Computed values

compound  space group  system  functional  remark  result
atomic Co adsorbed on Co/Si-terminated CoSi(100) precovered with 8.5 SiCl per nm²  -  A = 1.17 nm²  rev-vdW-DF2  the layer rearranges into a higher form than its reference, and a lower one may exist; the search may have missed a lower arrangement of the layer  adsorbate net charge from Bader charge analysis -0.84 e; adsorbate-induced work function change -0.05 eV; wavenumber of the stiffest harmonic adsorbate mode 322 cm⁻¹
YRhIn  No. 189  structure optimized with r2SCAN  r2SCAN + Boltzmann transport with a constant relaxation time  this method missed its lab check on Hall coefficients for a constant mean free path; so anisotropic that a polycrystal's value can lie far from the mean  low-field ordinary Hall constant at 295 K for a field applied along the a direction (positive if hole-like) -0.983 ×10⁻¹⁰ m³/C; low-field ordinary RH (295 K, H ∥ c) -8.42 ×10⁻¹⁰ m³/C; direction-averaged initial slope dρ_H/dB of the ordinary Hall resistivity at 295 K (negative if electron-like) -3.46 ×10⁻¹⁰ m³/C
gaseous Zn(OEt)  -  name: ethoxozinc  ωB97M-V//ωB97X-D3(BJ)  -  Zn 4s contribution to the hole orbital after ionisation without geometry relaxation 62 %; O 2p contribution to the hole orbital after ionisation without geometry relaxation 19 %; fraction of the vertically ionized orbital outside the occupied free-atom shells 11 %; hole-orbital RMS radius (vertical ionisation) 1.8 angstrom
Ga₂O₃ with an amorphous structure  -  O atom (bonded to 3 Ga; 2.41 Å from the defect) at interstitial H (charge -1; as H on metal; nearest metals Ga at 1.6 Å, Ga at 2.3 Å, Ga at 2.6 Å, Ga at 2.7 Å and Ga at 3.1 Å)  r²SCAN  not checked against measurements; a learned potential made the glass; usually not the lowest form at this charge; includes a lasting rearrangement of the glass; without the cell's charged background, about 0.2 eV higher per unit of positive charge; with the core hole its sign may differ  initial-state O 1s binding energy relative to the average for oxygen in the defect-free film 0.35 eV; initial-state O 1s core-level shift (CLS) from the same atom's binding energy in the pristine structure 0.10 eV
wet-etch step in which aqueous HF₂⁻ and NH₄⁺ together break the Ti-O bond of the TiO₂ model Ti(OH)₃-OTi(OH)₃  -  route starting with metal binding of the new group, in 1 M pre-associated etchant with 3 extra explicit solvent waters  ωB97M-V/SMD//B3LYP-D4  this method missed its lab check; includes the metal's uptake of water; the metal may hold too few waters; forms with a further bridge, which can be much lower, were left out  ΔG(separated reactants → reactant complex) at 25 °C 19.3 kJ/mol; first transition-state free energy referenced to the reactants at infinite separation (titanium–fluorine bond formation, 25 °C) 28.0 kJ/mol; relative free energy ΔG of IM1 at 25 °C (bond still intact, new ligand other than water at the metal centre, separated reactants taken as zero) -17.6 kJ/mol; ΔG_TS2 relative to the free reactants (Ti-F bond forming, T = 25 °C) -8.6 kJ/mol; second-intermediate free energy referenced to the free reactants (bond not yet broken, entering group other than water bonded to the metal, 25 °C) -55.5 kJ/mol; Gibbs free energy of TS3 (Ti-O bond cleavage) relative to the separated reactants at 25 °C -2.3 kJ/mol
the reaction Al(C2H5)2(CH3)* → Al(C2H5)2* + CH3* on Al-terminated Al3Ta(110)  -  -  harmonic transition-state theory on optB88-vdW//rev-vdW-DF2  the same calculation in rev-vdW-DF2 missed its lab check on barriers; no saddle, as the path falls straight to the products  base-10 logarithm of the forward reaction rate constant in s⁻¹ at 200 °C 12.9; base-10 logarithm of the forward reaction rate constant in s⁻¹ at 300 °C 13.0; base-10 logarithm of the forward reaction rate constant in s⁻¹ at 400 °C 13.0; log10 kb (s⁻¹ per site, unit coverages) at 300 °C 11.7; log10 γ at 300 °C, γ = reaction probability per gas-surface collision 0.0
non-crystalline In-Zn oxide of metal composition In:Zn = 1:5  -  In atom (bonded to 5 O; 2.70 Å from the defect) at interstitial H (charge -1; as a hydroxyl; nearest metals Zn at 2.4 Å, Zn at 2.5 Å, Zn at 2.5 Å, Zn at 2.6 Å and Zn at 2.7 Å)  r²SCAN  not checked against measurements; a learned potential made the glass; metals trap two of the electrons, and in HSE06 such forms are almost never as stable as charge +1; includes a lasting rearrangement of the glass; without the cell's charged background, about 0.2 eV higher per unit of positive charge; with the core hole its sign may differ  initial-state In 1s binding energy relative to the average for indium in the defect-free film 0.05 eV; initial-state In 1s core-level shift (CLS) from the same atom's binding energy in the pristine structure -0.08 eV
β-Si3N4  P63/m  Fe on Si's site, charge -2, spin 2, about Cs symmetry, nucleus: Fe with 4 N at 1.95 to 1.97 Å, part of the defect and with the most spin  r2SCAN on HSE06 geometries  transition-metal guests' couplings missed their lab check; the orbital term is left out, and may be large  isotropic ⁵⁷Fe hyperfine coupling constant A_iso -11.2 MHz; axial component T of the ⁵⁷Fe hyperfine tensor (A∥ = a_iso + 2T) -4.78 MHz
LiTaO3  R3c  LiNbO3-type structure, in shear on (0001) along [2-1-10], other stresses relaxed  GGA-PBEsol  not checked against measurements  shear strain (engineering) at peak stress 14 %
tetragonal SrTiO3  I4/mcm  vacancy of O next to a vacancy of Sr, charge +1, spin 1/2, on the O site with 4 Sr and 2 Ti at a mean 2.49 Å, about C1 symmetry, nucleus: Sr with 12 O at 2.64 to 2.96 Å, 2.94 Å from the atom with the most spin  PBEsol on HSE06 geometries  this charge is never the stable one; some of the distortion may be the host's own; the isotropic part lacks core polarization  isotropic HFC of ⁸⁷Sr 1.32 MHz; axial hyperfine constant b(⁸⁷Sr) (with A∥ = a + 2b) 0.05 MHz
ruthenium (Ru)  -  aluminum-vacancy complex, ground-state configuration along the migration path  RPBE  a rival form or path lies close; the same calculation in PBEsol missed its lab check  relaxation volume ΔV_rel -3.1 Å^3
MgO  Fm-3m  -  HSE06 (partly with r2SCAN force constants) + 3- and 4-phonon and isotope scattering  not checked against measurements  ⟨τph⁻¹⟩ (2 THz, 300 K) 54 ns⁻¹; ⟨τph⁻¹⟩ (3 THz, 300 K) 140 ns⁻¹; ⟨τph⁻¹⟩ (4 THz, 300 K) 300 ns⁻¹; ⟨τph⁻¹⟩ (6 THz, 300 K) 330 ns⁻¹; ⟨τph⁻¹⟩ (8 THz, 300 K) 370 ns⁻¹; ⟨τph⁻¹⟩ (12 THz, 300 K) 540 ns⁻¹
a-SiOCN (11 at.% H, Si₄₀O₄₀N₁₈C₁₀H₁₄ supercell)  -  one H2O molecule, guest stationary in the most stable position of one cell, its centre 1.89 Å from the nearest atom of the empty glass, nearest guest–host pair O–H at 1.82 Å  r2SCAN+rVV10  the glass is a bond-switching model; for the intact gas, which may also react with the glass  q_Bader(molecule) 0.00 e; maximum bond length in the molecule 0.976 angstrom; max. glass-atom displacement 0.51 angstrom; distortion energy of the glass matrix 0.05 eV
InGaZnO₄ in a low-density amorphous state at 5.53 g/cm³  -  Zn atom (with a share of the trapped electrons; neighbours O at 1.97 and 2.07 Å; H at 1.93 Å; nearest metal In at 2.64 Å; 1.93 Å from the defect) at an O vacancy holding one H (charge -1; as H on metal; the missing O was bonded to 1 Ga and 2 Zn; nearest metals Ga at 1.8 Å, Zn at 2.1 Å, Zn at 2.6 Å, In at 2.9 Å and Ga at 3.1 Å)  r2SCAN ΔSCF  not checked against measurements; a learned potential made the glass; the structure isn't a minimum in HSE06; it may ionize in a larger cell; metals trap two of the electrons, and in HSE06 such forms are almost never as stable as charge +1; includes a lasting rearrangement of the glass; without the cell's charged background, about 0.2 eV higher per unit of positive charge  core-electron binding energy shift ΔCEBE of Zn 2p from the Zn mean in the defect-free film 0.16 eV
near-interface V_O, SiO₂ on Si-strained Si₀.₅Ge₀.₅(001)  -  a-SiO₂ side, 2.1 Å from interface 2, site with 2 Si nearest neighbors  HSE  one site in one model; one charge is only metastable; the defect moves or rebonds away from this site; this method missed its lab check; includes rebonding  ε_vert(+1→0) − E_VBM(Si₀.₅Ge₀.₅) 0.41 eV; reorganisation energy released in charge state 0 after vertical charge transition from +1 1.99 eV; ΔQ (+1/0) 12.9 amu^½ Å
an isolated pair of neutral Ti and Ni atoms  -  lowest electronic state found, relative to the separate atoms  scalar-relativistic ωB97M-V  not checked against measurements  pair interaction energy at an interatomic distance of 1.8 Å -0.345 eV